DFT results

Within r2SCAN+U, As2Mn2O9Ra (space group C2) is found to have a shear modulus of elasticity of 28 GPa and a Young's modulus (Y) of 72 GPa.

In experiments on GeS2 (amorphous), the shear modulus is 6.06 GPa (glass, listed for glass transition range) and the Young's modulus is 20 GPa. germanium(IV) sulfide (space group R-3m) was studied in r2SCAN+rVV10, where its shear modulus of elasticity equals 27 GPa and its Young's modulus (Y) equals 67 GPa.